At the r²SCAN level, MnLiNaI2Br2 (C2) shows a reciprocal of the direction-averaged inverse hole effective mass of 2.233 m_e, a G_VRH of 4.63 GPa, an E_VRH of 11.77 GPa, a largest atomic spin magnetic moment of 4.490 μB, a ν_H of 0.271 and a longitudinal sound speed in the polycrystalline material of 2.054 km/s.
According to HSE06, MgCaO6 (C2) has a volume per atom of 11 Å^3/atom.
According to r²SCAN, a neutral P vacancy in In4PAsSb2 (P-4m2) (32-atom cell, from the pure elements) has an E_f of 2.6 eV.
At the r²SCAN level, a neutral Zr vacancy in ZrMnRh2 (P4/mmm) (32-atom cell, from the pure elements) (remark: not the ground state) shows an E_f of 3.8 eV.
At the r²SCAN level, the (10-10) ZnRh4Sc3 surface (R-3m) (3.8-Å-thick slab) shows a N(E) within ~0.2 eV of E_F of 0.514 states/eV per atom.
According to LDA, AlTi2O5 (Cmcm) (remark: doubtful: it includes the strain energy of another functional's geometry) has a heat of formation of -3.4 eV/atom.
At the GGA-PBEsol level, a Mn-for-Hf substitution (Mn_Hf) in ordered HfTa1.5Nb1.5C4 (C2/m) (substituted fraction x = 1/4) shows a substitution energy of 3.6 eV.
At the EAM (force field) level, the (110) CuAu2Pd2 surface (C2/m) (7.1-Å-thick slab) shows a surface energy γ of 1.5 J/m2.
According to GGA-PBEsol, the (100) Pt3YP surface (I4mm) (5.9-Å-thick slab) has a surface energy γ of 1.8 J/m2.
At the WC level, the (111) antifluorite magnesium methanide surface (9.4-Å-thick slab) (remark: doubtful: it includes the strain energy of another functional's geometry) shows a surface energy γ of 0.9 J/m2.
At the GGA-PBEsol level, Be2CsI5 (C2) shows a theoretical widest band gap in the vicinity of the Fermi level of 3.868 eV and a theoretical energy gap between occupied and unoccupied states of 3.868 eV.
According to HSE06, a neutral vacant O site (Va_O) (site 1 of 4) in HCuTlSO5 (P21/m) (simulation box of 36 atoms) (remark: doubtful: the run may have ended in a false, metastable or unconverged electronic or spin state) has a theoretical widest band gap in the vicinity of the Fermi level of 1.893 eV and a theoretical energy gap between occupied and unoccupied states of 1.893 eV.